GeSn2S2Se4 (P3m1, trigonal) / rVV10 / single-crystal elastic constant C44 8.34 GPa / isotropic Poisson ratio (VRH) 0.301
tetragonal manganese mononitride / PBEsol+DMFT / maximum long-time d-shell magnetic moment in the paramagnetic phase 3.710 μ_B / instantaneous d-shell moment (maximum over sites) 3.886 μ_B